Computed values

r2SCAN run on Zr4NbTe4 in I4/m, (120) surface finished: surface energy = 0.55 J/m2
RPBE run on CoNi₃Ge₄ in P2₁/m, No. 11, (102̄)-oriented surface, nonmagnetic calculation finished: surface energy = 1.23 J/m2
r2SCAN+rVV10 run on CdGaSbTe in R3m, No. 160, (112̄0)-oriented surface finished: surface energy = 0.48 J/m2
r2SCAN run on LiPbI₃ in P2₁/m, No. 11, (101)-oriented surface finished: surface energy = 0.10 J/m2
r2SCAN run on Rh₆CuGa₅ in Cmmm, No. 65, (010)-oriented surface finished: surface energy = 1.71 J/m2
r2SCAN run on C16 Zr2Ni in I4/mcm, (100) surface, no spin finished: surface energy = 1.97 J/m2
r2SCAN run on SrLaNi₈B₂ in P6/mmm, No. 191, (101̄0)-oriented surface, nonmagnetic calculation finished: surface energy = 1.74 J/m2
r2SCAN+rVV10 run on RbSn₃Te₄ in Cmmm, No. 65, (201)-oriented surface finished: surface energy = 0.22 J/m2
r2SCAN run on VNi₆Ge in P4/mmm, No. 123, (001)-oriented surface, nonmagnetic calculation finished: surface energy = 1.75 J/m2
r2SCAN+U+rVV10 run on perovskite NdVO₃, (001)-oriented surface finished: surface energy = 1.72 J/m2
r2SCAN+U run on MgNiGe₂O₆ in C2/c, No. 15, (010)-oriented surface finished: surface energy = 1.04 J/m2
r2SCAN run on TiV₃C₂As₂ in P3m1, No. 156, (101̄2)-oriented surface finished: surface energy = 1.94 J/m2
r2SCAN run on K3Zn2F7 in I4/mmm, (001) surface finished: surface energy = 0.23 J/m2
r2SCAN+rVV10 run on YCuTe₂ in P3m1, No. 156, (112̄0)-oriented surface finished: surface energy = 0.68 J/m2
r2SCAN+U+rVV10 run on Sr₂V₃O₉ in Cc, No. 9, (111)-oriented surface (remark: may be polar) finished: surface energy = 0.89 J/m2
r2SCAN run on SrSc₂S₄ in Pnma, No. 62, (100)-oriented surface finished: surface energy = 0.67 J/m2
r2SCAN run on Rh3SnB in Pm-3m, (111) surface finished: surface energy = 1.70 J/m2
r2SCAN run on Ba₃MgTa₂O₉ in P6₃/mmc, No. 194, (112̄0)-oriented surface (remark: may be polar) finished: surface energy = 2.62 J/m2
r2SCAN run on SrCa3Cu in P21/m, (101) surface finished: surface energy = 0.40 J/m2
r2SCAN+rVV10 run on CdAlAsSe in R3m, No. 160, (112̄6)-oriented surface finished: surface energy = 0.35 J/m2
r2SCAN run on ZrNbCo4 in F-43m, (210) surface finished: surface energy = 2.55 J/m2
r2SCAN+rVV10 run on Sc₂AsTe in R3̄m, No. 166, (101̄4)-oriented surface finished: surface energy = 0.74 J/m2
r2SCAN run on A15 V₃Si in Pm3̄n, No. 223, (310)-oriented surface finished: surface energy = 2.60 J/m2
r2SCAN run on La₃MgN in Pm3̄m, No. 221, (211)-oriented surface finished: surface energy = 0.89 J/m2